DFT results

| compound | system | method | remark | result |
|---|---|---|---|---|
| monoclinic (P21/c) Hf0.5Zr0.5O2 | clamped to the polar phase's (111) plane at +1% biaxial strain, in its own lowest orientation, one quasi-random Hf16Zr16O64 cell | r2SCAN+rVV10 | not checked against measurements | orientationally averaged static dielectric constant, clamped cell 19.7; static permittivity normal to the film at fixed strain, with its long axis at about 55° to the film's normal, its twofold axis at about 55° to the film's normal and the normal within its obtuse angle 20.9; mean optical dielectric constant 4.91; lowest principal clamped static permittivity ε^S 17.2; intermediate principal component of the static permittivity tensor (clamped) 20.4; largest principal static ε_r at constant strain 21.6 |
| the gas-phase dissociative electron attachment e⁻ + W(CF3)Cl5 → W(CF3)Cl4⁻ + Cl | - | B2GP-PLYP-D3(BJ)//ωB97X-D3(BJ) | not checked against measurements | thermodynamic energy threshold E_thr at 0 K -1.25 eV |
| reaction N2H4* + Cl* → NH2NH* + HCl* on the Cu(111) surface | - | harmonic transition-state theory on rev-vdW-DF2 | this method missed its lab check on barriers; a lower minimum than the products' lies just after the saddle | lg(k_rev/s⁻¹) at 300 °C, site-normalised, unit coverages 11.8 |
| fluorinated α-Al2O3(0001) with 15.3 F/nm² | reaction Al(acac)2* + F* + Sn(acac)2(g) → Al(acac)3* + SnF(acac)(g) at a top Al atom (originally bonded to 3 O and 3 F), periodic surface cell, 1.37 nm² in area | HSE06-D3(BJ)//r2SCAN+rVV10 | not checked against measurements; a state may be metastable | reaction energy of ligand uptake 0.46 eV |